1. AlCrRh4Ga2 (space group P4/mmm): MS-PBEl (remark: doubtful: it includes the strain energy of another functional's geometry) formation energy -0.73 eV/atom
2. PtSeS (space group P2/m), P2/m site ordering, fraction of unlike pairs = 58%: rev-vdW-DF2 formation energy -0.41 eV/atom
3. Cu3AgCd2Si2S8 (space group C2): PET-OMAD-S (machine-learned potential) formation energy -0.53 eV/atom
4. Mg2GeO4 (space group Cmc2_1): LDA (remark: doubtful: it includes the strain energy of another functional's geometry) formation energy -2.60 eV/atom
5. BaLaFeRuO6 (space group P-42_1m): r2SCAN formation energy -2.41 eV/atom
6. VZrPtSe6 (space group P3m1): SevenNet-0 (machine-learned potential) (remark: doubtful: it includes the strain energy of another functional's geometry) formation energy -0.76 eV/atom
7. La2InTe (space group R-3m): SCAN+rVV10 formation energy -1.15 eV/atom
8. SnGe4C (space group Cm): HSE06 (remark: doubtful: it includes the strain energy of another functional's geometry) formation energy 0.41 eV/atom
9. Y6Rh2Al5GaGe4 (space group Amm2): r2SCAN+D3(BJ) formation energy -0.98 eV/atom
10. ScAl5B2N8 (space group P3m1): LDA (remark: doubtful: it includes the strain energy of another functional's geometry) formation energy -1.64 eV/atom
11. Au4MnS4 (space group I-42m): r2SCAN+rVV10 formation energy -0.03 eV/atom
12. BiAuF6 (space group Fm-3m): PBEsol formation energy -1.61 eV/atom
13. Ru6Zn5Sn (space group Cmmm): PET-OMat-S (machine-learned potential) formation energy 0.12 eV/atom
14. Ni2ZnSi2 (space group C2/m): RPA@r2SCAN formation energy -0.20 eV/atom
15. MgHg3Se3Te (space group Pmm2): SCAN formation energy -0.31 eV/atom
16. PtPd2Te3Se3 (space group R3): TM (remark: doubtful: it includes the strain energy of another functional's geometry) formation energy -0.32 eV/atom
17. V2MoSe6 (space group P-1): HSE06 (remark: doubtful: it includes the strain energy of another functional's geometry) formation energy -0.68 eV/atom
18. Ga5Te6 (space group C2/m): HSE06 formation energy -0.24 eV/atom
19. Cu5SnGe (space group P4/mmm): PET-OMat-S (machine-learned potential) formation energy 0.06 eV/atom
20. NiAg3Cu4 (space group P2/m): HSE06 (remark: doubtful: it includes the strain energy of another functional's geometry) formation energy 0.16 eV/atom
21. CrFe5Ga2 (space group I4/mmm): r2SCAN (remark: doubtful: it relaxed to a cell whose proportions differ from the given one's by over 8%) formation energy 0.06 eV/atom
22. Zr2Ti4TaMoGe4 (space group I4mm): PBEsol formation energy -0.59 eV/atom
23. Pb2TeSe6 (space group P-31m): HSE06+D3(BJ) (remark: doubtful: it includes the strain energy of another functional's geometry) formation energy -0.02 eV/atom
24. Mn5Au (space group Cmmm): LDA (remark: doubtful: it includes the strain energy of another functional's geometry) formation energy 0.61 eV/atom